r2SCAN+rVV10 gives N₂O on Si(111) whose top Si atoms each carry one CH₃ (adsorbed without dissociation, 0.87/nm²) (remark: at best metastable, as a reacted form is lower in r2SCAN+rVV10) a sum of the net atomic Bader charges over the adsorbate of -0.01 e and an adsorption-induced change in vacuum level, ΔE_vac of -0.01 eV.